DFT results

SiCl adsorbed on CsCl-type RuSi(110), Ru/Si termination, F precoverage 14.4 nm⁻², 0.97 nm² cell by rev-vdW-DF2 (remark: the surface itself rearranges; the layer rearranges into a lower form than its reference; an adsorbed state may be short-lived; the layer has a lower arrangement that the search missed; the search may have missed a lower arrangement of the layer; may include a further rebuilding of the surface; the layer is metastable) => net Bader charge on the adsorbate 0.54 e, work function change on adsorption -0.18 eV, highest harmonic wavenumber of the adsorbate 565 cm-1
amorphous In-Zn mixed oxide with a molar In-to-Zn ratio of 1:2, Zn atom (bonded to 4 O; 2.90 Å from the defect) at interstitial H (charge -1; as a hydroxyl; nearest metals Zn at 2.2 Å, In at 2.5 Å, Zn at 2.5 Å, Zn at 2.6 Å and Zn at 2.7 Å) by LAK on r2SCAN geometries (remark: such values missed their lab check; a learned potential made the glass; it may ionize in a larger cell; metals trap two of the electrons, and in HSE06 such forms are almost never as stable as charge +1; includes a lasting rearrangement of the glass) => quadrupole coupling C_Q of ⁶⁷Zn -13.7 MHz
bond-breaking step that turns adsorbed Al(CH3)2Cl2 into adsorbed Al(CH3)2Cl plus chlorine adatom on Al/Ru-terminated RuAl(110) by r2SCAN+rVV10//rev-vdW-DF2 (remark: this method puts whole depositions too far uphill; a bond is so stretched that an adsorbate may be little more than its pieces; the slab's lower magnetic state isn't used) => reaction energy (each species adsorbed separately) -0.40 eV
4H-SiC, chlorine on the carbon site next to scandium on the silicon site, 4H polytype, charge +1, spin 1/2, on the quasi-cubic site of C and the quasi-cubic site of Si, about Cs symmetry, nucleus: Cl with 3 Si at 2.24 to 2.53 Å and 1 Sc at 2.49 Å, part of the defect, 2.53 Å from the atom with the most spin by r2SCAN on HSE06 geometries (remark: the isotropic part lacks core polarization; in a test radical the isotropic part was over 25% off the all-electron value) => isotropic ³⁵Cl hyperfine coupling a 79.4 MHz, axial ³⁵Cl hyperfine coupling b (A∥ = a + 2b) 1.43 MHz
m-ZrO2 (001) slab in vacuum (P21/c, 6 cation layers), 2×1 cell, bare, doped with 1 Sn for Zr per 54 Å² cell, dopants in the second cation layer by LDA on r2SCAN+rVV10 geometries (remark: the same calculation in r2SCAN+rVV10 missed its lab check) => segregation energy from the film's middle (negative if favorable) 0.023 eV per Sn
bare Pt(111), ordered monolayer of the sulfonic acid C10H5F17O3S (R-SO3H → RSO3* + ½ H2, R = 1H,1H,2H,2H-perfluorodecyl), 3 molecules per nm², 1 per cell by optB88-vdW on rev-vdW-DF2 geometries (remark: not checked against measurements; noisy by about 0.05 eV) => work function of the uncoated surface 5.99 eV
monoclinic HfO2 (-111) surface after fluorination (18.3 × 10¹⁴ F atoms/cm²), surface O atom (bonded to 3 Hf; 4.7 Å below the adsorbate-free surface's top heavy atom; one of 2 alike) beside intact adsorbed MgCp2, coverage 0.76 per nm² by PBEsol ΔSCF on r2SCAN+rVV10 geometries (remark: its lab check passed, but had no case like this; the surface is metastable, as it has a lower form; partly dissociated, with a bond stretched by over 18%; a bond of the surface opens) => core-level O 1s binding energy (from the vacuum level of the adsorbate-free surface, calibrated to one measured line) 537.37 eV, core-level O 1s binding-energy shift (relative to the substrate's own line) -0.46 eV
zinc-blende GaP (F-43m), Ru on Ga's site, charge -1, spin 1, about C3v symmetry, nucleus: P with 4 Ga at 2.36 to 2.38 Å, 5.98 Å from the atom with the most spin, mean of 3 alike by DFT-HSE06 (remark: the ground state is unsure; the isotropic part lacks core polarization) => isotropic ³¹P hyperfine coupling a 12.5 MHz, axial ³¹P hyperfine coupling b (A∥ = a + 2b) 1.05 MHz
polar o-phase (Pca21) Hf0.5Zr0.5O2(001) with RuAl(110) top and bottom contacts shorted together, 8 cation planes thick, ordered alloy, CsCl-type RuAl strained to fit the film, abrupt single-domain model, polarization counted from cubic fluorite, with 1/2 O removed and 1/2 F added for each outermost cation at its top interface, polarized toward the top interface, at the interface that the polarization points toward by r2SCAN+rVV10 (remark: not checked against measurements; the film reconstructed here) => greatest height of the film's O beyond its outermost cations 0.63 Å
ScAl (Pm-3m), Ga on Al's site by RPBE on r2SCAN geometries (remark: not checked against measurements) => solution energy (against bulk Ga and bulk Al) -0.22 eV
diffusion of the interstitial Cl along the Σ7 (21-30) twin boundary in WC-type TaN by DFT-PBEsol (remark: not checked against measurements; a path might leave an antisite behind; the defect's lowest form includes an antisite, and might come apart; some host atoms leave their sites in the lowest form) => migration barrier in the easiest direction minus the bulk's -0.88 eV, migration barrier in the easiest direction minus the bulk's, plus the segregation energy -9.28 eV
AlTi2N (No. 194), iron on the aluminum site by RPBE on r2SCAN geometries (remark: not checked against measurements) => solution energy (against bulk Fe and bulk Al) 1.21 eV
gas-phase reaction Y(Me-amd)3 + H2O → Y(OH)(Me-amd)2 + HMe-amd, Me-amd: N,N'-dimethylacetamidinato by PBE0-D3(BJ) (remark: not checked against measurements) => reaction entropy at 298 K and 1 bar 40 J/(mol K)
NbAs (No. 109), freestanding (001) thin film (t = 2.95 nm), 20 atomic layers, unlike faces with the top one Nb-terminated, 300 K, current along the more conductive in-plane <100> axis by RPBE on rescaled r2SCAN geometries (remark: not checked against measurements) => ballistic conductance per width (Fermi level shifted by -0.2 eV) 11.9 G₀/nm, ballistic conductance per width (Fermi level shifted by -0.1 eV) 9.48 G₀/nm, ballistic conductance per width (Fermi level shifted by +0.1 eV) 6.13 G₀/nm, ballistic conductance per width (Fermi level shifted by +0.2 eV) 6.30 G₀/nm
an SnS-type monolayer of PbS, relaxed from a polar start by DFT-PBEsol (remark: not checked against measurements; it has no polar well) => valence band maximum relative to the vacuum above -4.412 eV, conduction band minimum relative to the vacuum above -2.877 eV
monolayer NbOBr2 (NbOI2 type), at +2% strain along the metal-oxygen chain axis with the other axis held, relaxed from a polar start by DFT-r2SCAN (remark: not checked against measurements) => valence band maximum relative to the vacuum above -5.935 eV, conduction band minimum relative to the vacuum above -4.649 eV